Computed values

- Fe2Pd3Au (space group Cmmm): PBEsol net magnetic moment 1.18 μB/atom
- Na2TiAlTe4 (space group P-3m1), superlattice with a 1 + 1 repeat: vdW-DF2 net magnetic moment 0.12 μB/atom
- ErPS4 (space group I4_1/amd): PBEsol net magnetic moment 0.50 μB/atom
- Mn2Co4AlGe (space group P4/nmm), superlattice with a 2 + 2 repeat: MGGAC net magnetic moment 1.14 μB/atom
- CoCu2Ni2 (space group I4mm): r²SCAN net magnetic moment 0.56 μB/atom
- GdLuO3 (space group P-3m1), superlattice with a 2 + 2 repeat: PBEsol net magnetic moment 1.40 μB/atom
- Co4Ni4N (space group Pmm2), superlattice with a 2 + 2 repeat: r²SCAN net magnetic moment 1.02 μB/atom
- CrFeSi2 (space group Fm-3m): rSCAN net magnetic moment 0.44 μB/atom
- La2AlFeO6 (space group R-3m), superlattice with a 2 + 2 repeat: r²SCAN net magnetic moment 0.38 μB/atom
- Sc4Co3Ga (space group P4/mmm): LDA (VWN) net magnetic moment 0.00 μB/atom
- MnPt4Ni3 (space group I4/mmm): r²SCAN net magnetic moment 0.96 μB/atom
- gamma′-TiCo3: r²SCAN (remark: doubtful) net magnetic moment 0.69 μB/atom